Al4TeSeS2 (space group R3m) | r2SCAN+D3(BJ) | softest optical mode frequency at q = 0 (negative if unstable): 21.57 cm^-1
HgZnSe2 (space group I-42d), at a pressure of 4.5 GPa | DFT (LDA) | softest optical mode frequency at q = 0 (negative if unstable): -34.14 cm^-1
ScSbMn2O6 (space group R3) | DFT (r2SCAN) (remark: not the ground state) | softest optical mode frequency at q = 0 (negative if unstable): 135.0 cm^-1
CsSrH2F (space group P4/mmm), at 1 GPa | DFT (LDA) | softest optical mode frequency at q = 0 (negative if unstable): 24.13 cm^-1 | relative permittivity εr (electronic contribution, averaged over directions): 3.243 | direction-averaged n(0): 1.801 | extraordinary minus ordinary refractive index: -0.007
Cs2RbMg3H9 (space group R-3m), -1% [11-20] uniaxial strain | DFT (r2SCAN) | softest optical mode frequency at q = 0 (negative if unstable): 57.01 cm^-1
RbKPdH2 (space group I4mm) | DFT (PBEsol) | softest optical mode frequency at q = 0 (negative if unstable): 58.86 cm^-1
NbTaMo4 (space group Cmmm), under +3% shear between [100] and [001] | DFT (PBEsol) | softest optical mode frequency at q = 0 (negative if unstable): 160.8 cm^-1
In5Al3Sb8 (space group R3m) | DFT (r2SCAN) | softest optical mode frequency at q = 0 (negative if unstable): 20.81 cm^-1
CuGeP2 (space group I-42d), +1% biaxial strain in the (001) plane | hybrid DFT (HSE06) | softest optical mode frequency at q = 0 (negative if unstable): 99.22 cm^-1
BaMg2AgAu (space group I4mm) | hybrid DFT (HSE06) | softest optical mode frequency at q = 0 (negative if unstable): 68.24 cm^-1
TaAu (space group Cmcm) | hybrid DFT (HSE06) | softest optical mode frequency at q = 0 (negative if unstable): 50.02 cm^-1
orthorhombic BaSi2, +0.5% [001] uniaxial strain | DFT (PBEsol) | softest optical mode frequency at q = 0 (negative if unstable): 54.33 cm^-1
CsIn4Br5 (space group I4/m), lattice fixed to that of CsIn4I5 | DFT (PBEsol) | softest optical mode frequency at q = 0 (negative if unstable): -37.60 cm^-1 | relative permittivity εr (electronic contribution, averaged over directions): 4.256 | direction-averaged n(0): 2.063
CsNaLiTaS4 (space group I-4), at a pressure of 3 GPa | DFT (PBEsol) | softest optical mode frequency at q = 0 (negative if unstable): 48.06 cm^-1 | relative permittivity εr (electronic contribution, averaged over directions): 4.630 | direction-averaged n(0): 2.152 | extraordinary minus ordinary refractive index: 0.046
MgAgAlTe3 (space group Cm) | DFT (PBEsol) | softest optical mode frequency at q = 0 (negative if unstable): 31.40 cm^-1
MgHfN2 (space group I41/amd) | DFT (r2SCAN) | softest optical mode frequency at q = 0 (negative if unstable): 133.3 cm^-1
MoN (space group P63/mmc), +0.5% uniaxial strain along [0001] | HSE12s | softest optical mode frequency at q = 0 (negative if unstable): 126.2 cm^-1
Zr3N2 (space group R-3m), +2.4% [1-100] uniaxial strain | DFT (r2SCAN) | softest optical mode frequency at q = 0 (negative if unstable): 98.28 cm^-1
SrPdH4 (space group Immm), +4.5% shear strain between [001] and [100] | DFT (r2SCAN) | softest optical mode frequency at q = 0 (negative if unstable): 105.6 cm^-1 | relative permittivity εr (electronic contribution, averaged over directions): 4.928 | direction-averaged n(0): 2.220
Au2Tl2I3Br5 (space group P1), +1.5% isotropic strain within the (001) plane | rVV10 | softest optical mode frequency at q = 0 (negative if unstable): 22.83 cm^-1
In3AlAs3Sb (space group Pmm2) | CHGNet 0.3.0 (machine-learned potential) | softest optical mode frequency at q = 0 (negative if unstable): 16.24 cm^-1
La3CuAl3Si2 (space group P-62m) | DFT (PBEsol) | softest optical mode frequency at q = 0 (negative if unstable): 81.35 cm^-1 | phonon resistivity ρph perpendicular to c at T = 300 K: 75.71 micro-ohm cm | phonon-induced electrical resistivity in the c direction at 300 K: 120.7 micro-ohm cm | electron-phonon interaction constant lambda: 0.692 | 300 K electron mean free path: 3.192 nm
SnHg3S4 (space group P-43m) | DFT (LDA) | softest optical mode frequency at q = 0 (negative if unstable): 21.80 cm^-1
InAl5P3Sb3 (space group P3m1) | PET-MAD-S 1.6 (machine-learned potential) | softest optical mode frequency at q = 0 (negative if unstable): 31.65 cm^-1
Mg4Bi (space group P-3m1) | hybrid DFT (HSE06) | softest optical mode frequency at q = 0 (negative if unstable): 33.87 cm^-1
Mg3Y2Zr (space group P4/mmm) | PET-OMAD-S (machine-learned potential) | softest optical mode frequency at q = 0 (negative if unstable): 90.22 cm^-1
Ti2Pd2Zn2InAl (space group P-4m2) | PET-OMat-S (machine-learned potential) | softest optical mode frequency at q = 0 (negative if unstable): 38.87 cm^-1
Fe3PdC (space group Pm-3m) | DFT (PBEsol) | softest optical mode frequency at q = 0 (negative if unstable): 126.4 cm^-1
In2Al3P2Sb3 (space group R3m) | PET-OMat-S (machine-learned potential) | softest optical mode frequency at q = 0 (negative if unstable): 31.23 cm^-1
stannite-type Cu2ZnSiS4 | PET-OMAD-S (machine-learned potential) | softest optical mode frequency at q = 0 (negative if unstable): 82.80 cm^-1 | Tr(κL)/3 at 300 K: 8.866 W/m-K | κL (⊥ c, 300 K): 8.945 W/m-K | κL,c(300 K): 8.706 W/m-K | isotropic average of the lattice thermal conductivity tensor at 300 K in the absence of isotopic disorder: 8.978 W/m-K
Ba3Ca4O7 (space group Immm) | DFT (PBEsol) | softest optical mode frequency at q = 0 (negative if unstable): -140.6 cm^-1
Ca3Li2Zn2P4 (space group P-3m1) | hybrid DFT (HSE06) | softest optical mode frequency at q = 0 (negative if unstable): 71.72 cm^-1